Computed values

Compound, Case, Functional, Bader charge on Br for defect charge state q = +1 [e], Bader charge on Br for defect charge state q = 0 [e], Bader charge on Br for defect charge state q = -1 [e]
2H-MoSe2, bromine-on-selenium substitution, r2SCAN+rVV10, -0.40, -0.45, -0.50